At the ωB97M-V/SMD//B3LYP-D4 with no outer waters level, the aqueous species Ga(C6H5O2)(H2O)4²⁺ (octahedral, singlet, ligand bound by 1 phenolic O and 1 phenolic OH, protonated at coordinated phenolic O; ligand, in any protonation state: catecholate) shows a Wiberg bond order from Ga to the ligand's phenolic O of 0.57, a Wiberg bond order from Ga to the ligand's phenolic OH of 0.33, a Ga–Ow Wiberg bond index (min) of 0.38 and a greatest Ga–Ow Wiberg index among the water ligands of 0.40.